Computed values

La6As3PSe2 in C2/m | MACE-MPA-0 (machine-learned potential) | bulk modulus B 67 GPa
HfPtSSe₃ in #6 | BEEF-vdW | bulk modulus B 21 GPa
Ti₂TaMn in #139 | PET-OMat-S (machine-learned potential) | bulk modulus B 155 GPa
Ti₃IrPt₂Si₃ in #156 | MACE-MPA-0 (machine-learned potential) | bulk modulus B 137 GPa